wurtzite Al₀.₆₇Sc₀.₃₃N(0001) thin-film capacitor with its top and bottom Pt(111) electrodes shorted together, 8 cation planes thick, ordered alloy with zigzag chains of the rarer cation, at +2% biaxial strain, fcc Pt strained to fit the film, abrupt single-domain model
functional: PBEsol on r2SCAN+rVV10 geometries
remark: the same calculation in HSE06 missed its lab check
electron Schottky barrier height with polarization pointing away from the interface: 1.30 eV
Φn (P pointing toward the interface): 1.40 eV
hole Schottky barrier height with polarization pointing away from the interface: 1.00 eV
depth of the valence-band maximum below the electrode Fermi level (P toward the interface): 0.91 eV